## MgZnO2 (Pmc21), (010) facet, film thickness 16.8 Å
WC results
ionization energy: 5.05 eV

## Au3Sn3Bi (R-3)
HISS results
computed bandgap: 0.00 eV

## Ru2CoCuAl2 (P4/mmm), (101) facet, film thickness 8.3 Å
HISS results
computed bandgap: 0.00 eV

## MgRh4Zn2Ge (P4/mmm), neutral Zn-on-Rh antisite, 32-atom cell, from the pure elements
GAM results
remark: doubtful: it includes the strain energy of another functional's geometry
E_form: 1.09 eV